First-principles data

With r2SCAN+U+rVV10, we obtain for CsAgCrCl6 [C2] a number of electrons in occupied 5p states per Cs atom of 6.0, an occupied Cs 5p band centre relative to the VBM of -6.73 eV, a number of electrons in occupied 4d states per Ag atom of 9.5, an occupied Ag 4d band centre relative to the VBM of -3.01 eV, a number of electrons in occupied 3d states per Cr atom of 4.4 and an occupied Cr 3d band centre relative to the VBM of -2.36 eV. Calculations on La5CoIn2 [Pbam] with r2SCAN meta-GGA yield a number of electrons in occupied 5s states per In atom of 1.2, a normalized first moment of the occupied In 5s projected density of states about EF of -5.17 eV, a number of electrons in occupied 5p states per In atom of 2.2 and a normalized first moment of the occupied In 5p projected density of states about EF of -1.05 eV. With r2SCAN meta-GGA, we obtain for BaSr4Ga2 [Cmmm] a number of electrons in occupied 5p states per Ba atom of 6.0, a normalized first moment of the occupied Ba 5p projected density of states about EF of -14.40 eV, a number of electrons in occupied 4s states per Ga atom of 1.5, a normalized first moment of the occupied Ga 4s projected density of states about EF of -5.81 eV, a number of electrons in occupied 4p states per Ga atom of 3.0 and a normalized first moment of the occupied Ga 4p projected density of states about EF of -1.29 eV. With r2SCAN+rVV10, we obtain for B2 strontium monotelluride a number of electrons in occupied 5s states per Te atom of 1.9, an occupied Te 5s band centre relative to the VBM of -10.65 eV, a number of electrons in occupied 5p states per Te atom of 5.4 and an occupied Te 5p band centre relative to the VBM of -2.26 eV. With r2SCAN+rVV10, we obtain for Sb3AsSe6 [P2_1/m] a number of electrons in occupied 5s states per Sb atom of 1.9, an occupied Sb 5s band centre relative to the VBM of -8.71 eV, a number of electrons in occupied 5p states per Sb atom of 2.5, a number of electrons in occupied 4s states per As atom of 1.9, an occupied As 4s band centre relative to the VBM of -11.02 eV and a number of electrons in occupied 4p states per As atom of 2.8. Calculations on Ba2SrIn [I-4] with r2SCAN meta-GGA yield a number of electrons in occupied 5p states per Ba atom of 6.0, a normalized first moment of the occupied Ba 5p projected density of states about EF of -14.52 eV, a number of electrons in occupied 5s states per In atom of 1.7, a normalized first moment of the occupied In 5s projected density of states about EF of -4.94 eV, a number of electrons in occupied 5p states per In atom of 3.5 and a normalized first moment of the occupied In 5p projected density of states about EF of -0.79 eV. With r2SCAN+rVV10, we obtain for KZnSbSe3 [P21/m] a number of electrons in occupied 5p states per Sb atom of 2.4, a number of electrons in occupied 4p states per Se atom of 4.9 and an occupied Se 4p band centre relative to the VBM of -2.16 eV. With r2SCAN meta-GGA, we obtain for Y3HfRu4 [P4/mmm] a number of electrons in occupied 4d states per Y atom of 2.1, a normalized first moment of the occupied Y 4d projected density of states about EF of -1.85 eV, a number of electrons in occupied 5d states per Hf atom of 2.8, a normalized first moment of the occupied Hf 5d projected density of states about EF of -2.34 eV, a number of electrons in occupied 4d states per Ru atom of 7.5 and a normalized first moment of the occupied Ru 4d projected density of states about EF of -1.63 eV. Calculations on Nb2Ni2In [P4_2/mnm] with r2SCAN meta-GGA yield a number of electrons in occupied 4d states per Nb atom of 4.4, a normalized first moment of the occupied Nb 4d projected density of states about EF of -2.56 eV, a number of electrons in occupied 3d states per Ni atom of 8.7, a normalized first moment of the occupied Ni 3d projected density of states about EF of -2.52 eV, a number of electrons in occupied 5s states per In atom of 1.0 and a normalized first moment of the occupied In 5s projected density of states about EF of -6.84 eV. With r2SCAN meta-GGA, we obtain for Li3GdAs2 [P-3m1] a number of electrons in occupied 5d states per Gd atom of 2.0, a number of electrons in occupied 4f states per Gd atom of 7.1, an occupied Gd 4f band centre relative to the VBM of -5.39 eV, a number of electrons in occupied 4s states per As atom of 1.6, an occupied As 4s band centre relative to the VBM of -10.33 eV and a number of electrons in occupied 4p states per As atom of 4.4. With r2SCAN meta-GGA, we obtain for Lu5Sn3O [P6_3/mcm] a number of electrons in occupied 5p states per Sn atom of 3.1, a normalized first moment of the occupied Sn 5p projected density of states about EF of -2.54 eV, a number of electrons in occupied 2p states per O atom of 4.9 and a normalized first moment of the occupied O 2p projected density of states about EF of -5.78 eV. With r2SCAN meta-GGA, we obtain for SmPtGe [Pmmn] a number of electrons in occupied 4p states per Ge atom of 2.9 and a normalized first moment of the occupied Ge 4p projected density of states about EF of -3.23 eV.